We ran r2SCAN on the Al_Si defect near the polar-face SiO2/4H-SiC interface (d = 5.9 Å into 4H-SiC, interface 1: SiO2/Si-face 4H-SiC(0001)) (remark: one site in one model; shallow levels aren't counted) and found that its most stable defect charge state at the valence-band edge of 4H-SiC is 0.00 e and its stable charge q for a Fermi energy at the 4H-SiC conduction-band edge is -1 e.